Calculated properties

When V-doped InGaZnO₄ (R3m, 11.1% of Zn sites substituted, 1.4×10²¹ cm⁻³) (crystal with Ga and Zn in separate layers, periodic array of neutral dopants, at the undoped r2SCAN lattice, no spin-orbit coupling) is calculated with TASK on r2SCAN geometries (remark: not checked against measurements), the centre energy of the second-lowest majority-spin V d band in the conduction band relative to E_v is 4.24 eV, the lower edge of the second-lowest majority-spin V d resonance in the conduction band relative to the valence band maximum is 4.20 eV, the E_top of the second-lowest majority-spin V d conduction-band level − E_VBM is 4.27 eV, the filling of the second-lowest majority-channel V d resonance in the conduction band is 0.0 % and the fraction of the second-lowest majority-spin V d conduction-band state localized on V is 79 %.